Within r²SCAN, intrinsic part, bands filled at 300 K, Y2Hf2N3 [#12] is found to have a SHC for spin along the spin-current direction (r2SCAN) of 359 ħ/e S/cm and a spin Hall conductivity (r2SCAN) of -427 ħ/e S/cm.
Within r²SCAN, Cs3In2GaSb12 [C2] is found to have a modulus of rigidity of 10 GPa and a Young's modulus of 24 GPa.
1T-ZrSe2 [P-3m1] was studied in r²SCAN+rVV10, where its net magnetic moment μ equals 0.00 μ_B/atom.
Within DD-r²SCANH with spin-orbit coupling, LaAcO2Te [#156] is found to have a calculated bandgap of 2.17 eV.
(NH4)2K10NaZn6RhF28 [#1] was studied in r²SCAN+rVV10, where its formation energy per atom equals -2.42 eV/atom.
Within r²SCANh, aluminum vanadate [#12] is found to have a calculated bandgap of 3.64 eV.
Within r²SCAN+rVV10, PbGeAsO6 [#149] is found to have a compression modulus of 151 GPa.
Within r²SCAN, ZnBeS2 [#160] is found to have a mass per unit volume of 3.39 g/cc, an E_compound − E_competing phases of 51 meV atom⁻¹ and an E_coh per atom of 3.85 eV/atom.
The (212) surface plane of Na3BiSb2Se6 [#2] was studied in r²SCAN, where its E_surf equals 0.28 J m-2.
wolframite-type GaTaO4 [P2/c] was studied in r²SCAN, where its mass per unit volume equals 8.22 g/cc, its E_compound − E_competing phases equals -15 meV atom⁻¹ and its E_coh per atom equals 6.38 eV/atom.
tetraindium triselenide [#58] was studied in HSE, where its calculated bandgap equals 0.60 eV. When it is measured, the band gap is 0.64 eV (orthorhombic, direct).
Within HSE06, on the structure from r²SCAN, CsAsP2O7 [#5] is found to have a high-frequency dielectric constant (HSE06) of 2.50.
MgAlF5 [#71] was studied in r²SCAN, where its electronic contribution to the dielectric constant from r2SCAN equals 1.91.
MgCdZnP2 [#156] was studied in r²SCAN+rVV10, where its mass per unit volume equals 4.46 g/cc, its E_compound − E_competing phases equals 28 meV atom⁻¹ and its E_coh per atom equals 2.77 eV/atom.
Cs2RbHf3Ge3SbO16 [Cmc21] was studied in r²SCANh, where its calculated bandgap equals 5.18 eV.
ordered KMg2BiTe0.5Se0.5 [#4] was studied in r²SCAN+rVV10, where its compression modulus equals 27 GPa.
Within r²SCAN, Cu2IrO5 [#15] is found to have a net magnetic moment μ of 0.00 μ_B/atom.
Within r²SCAN, TlLaSiO4 [#19] is found to have a compression modulus of 102 GPa.
CaP2N4 [#4] was studied in r²SCAN, where its volume per atom equals 11.5 Å³ per atom.
Within DD-r²SCANH with spin-orbit coupling, ordered Ga0.5Al0.5Te [#186] is found to have a calculated bandgap of 1.48 eV.
MoRhSi2 [#4] was studied in r²SCAN, where its net magnetic moment μ equals 0.00 μ_B/atom.
ZnCoS2 [#26] was studied in Boltzmann equation in r²SCAN+rVV10 (remark: without scattering by spins), where its highest-to-lowest directional ratio of lattice thermal conductivity κl at 300 K obtained by solving the BTE with r2SCAN force constants equals 1.12, its lowest principal lattice thermal conductivity at 300 K from the phonon Boltzmann equation with r2SCAN force constants equals 31.60 W/(m·K) and its average lattice thermal conductivity at 300 K (r2SCAN+rVV10) equals 33.1 W/(m·K).
Within r²SCAN+rVV10, La3Sn [Pm-3m] (remark: the magnetic order is undecided) is found to have a net magnetic moment μ of 0.15 μ_B/atom.
YScO4H2 [#166] was studied in an optimally tuned hybrid (PBE-based), where its tuned SR EXX fraction equals 28.1 % and its mean-square spread of the Wannier orbital chosen for optimal tuning equals 2.76 Å².
Within r²SCAN+rVV10, TaC [P63/mmc] is found to have a formation energy per atom of -0.67 eV/atom. In the lab, TaC (Fm-3m) shows a formation enthalpy of -144.1 kJ/mol (298 K).
Within r²SCAN, TaVCo2Si2 [#26] is found to have a compression modulus of 241 GPa.
Within r²SCAN, the (312) surface plane of LiAl(CN2)2 [#122] is found to have an E_surf of 0.73 J m-2.
The (10-12) surface plane of Y2ZrN3 [#164] was studied in r²SCAN, where its work function φ equals 1.74 eV.
Fe3AlSn2 [#191] was studied in r²SCAN, where its net magnetic moment μ equals 0.00 μ_B/atom.
The (113) surface plane of TiWIr2Pt2Zn2 [#115] was studied in r²SCAN, where its E_surf equals 2.13 J m-2.
Within r²SCAN, GeBrCl [P3m1] is found to have a net magnetic moment μ of 0.00 μ_B/atom.
Pb2Y3SbTe8 [#12] was studied in r²SCAN, where its clamped-ion dielectric permittivity ε(∞) equals 10.79.